r²SCAN+rVV10 predicts that tetragonal La4Sb2O (I4/mmm, no. 139) has a states at the Fermi level of 0.74 per eV per atom.
r2SCAN meta-GGA predicts that rhombohedral RhNi2Ba (R-3m, no. 166) has a states at the Fermi level of 1.43 per eV per atom.
r2SCAN meta-GGA gives tetragonal Ir2NpB2C (I4/mmm, no. 139) a states at the Fermi level of 0.37 per eV per atom.
r2SCAN meta-GGA gives cubic PdNi4Mn (F-43m, no. 216) a states at the Fermi level of 0.91 per eV per atom.
r2SCAN meta-GGA predicts that tetragonal Ga2MoTi5 (P-4m2, no. 115) has a states at the Fermi level of 0.93 per eV per atom.
r2SCAN meta-GGA predicts that orthorhombic ordered VW1.5Mo1.5 (Immm, no. 71) has a states at the Fermi level of 0.48 per eV per atom.
r2SCAN meta-GGA predicts that tetragonal InAu2Sr2 (P4/mbm, no. 127) has a states at the Fermi level of 0.60 per eV per atom.
r2SCAN meta-GGA gives Ti2PdZn8 (C2/m) a states at the Fermi level of 0.38 per eV per atom.
r2SCAN meta-GGA predicts that tetragonal Cd4LaBa3 (P4/mmm, no. 123) has a states at the Fermi level of 0.62 per eV per atom.
r2SCAN meta-GGA gives monoclinic Au2Ag3Pd2 (C2/m, no. 12) a states at the Fermi level of 0.29 per eV per atom.
r2SCAN meta-GGA predicts that orthorhombic Pt5PdNi4 (Pmmm, no. 47) has a states at the Fermi level of 0.90 per eV per atom.
r2SCAN meta-GGA gives tetragonal NiHf2Si2 (P4/mbm, no. 127) a states at the Fermi level of 0.36 per eV per atom.
r2SCAN meta-GGA gives rhombohedral BiPd8Ca3 (R3m, no. 160) a states at the Fermi level of 0.63 per eV per atom.
r2SCAN meta-GGA gives cubic Al4Pt13La6 (Im-3m, no. 229) a states at the Fermi level of 0.36 per eV per atom.
r2SCAN meta-GGA predicts that orthorhombic copper germanium sulphide (Imm2, no. 44) has a states at the Fermi level of 0.036 per eV per atom.
r2SCAN meta-GGA gives orthorhombic Ga3Pt4Mg2 (Cmce, no. 64) a states at the Fermi level of 0.31 per eV per atom.